Calculated properties

formula; case; theory; remark; result
bare beta-Si3N4 (0001); "band of the Si-N stretch of N bonded to Hf and two Si (mixed with the Hf-N stretch of N bonded to Hf and two Si; skeletal bend at Si bonded to four N; one mode per cell) at the reacting site after the step Hf(NEtMe)4 → Hf(NEtMe)3* + NEtMe*, 1.5 nm² supercell"; rev-vdW-DF2; "such values missed their lab check in r2SCAN+rVV10; the product may have lower forms; less sure, as it couples to atoms that were held"; ω_harm 737 cm-1
alpha-Ge; (H(i) + In(Ge)) complex, at the measured lattice, charge 0, Cs symmetry, local vibrational mode: the 2nd highest of 3; RPBE; the cell may be too small; harmonic frequency calculated in the 64-atom host supercell with one k-point 813 cm-1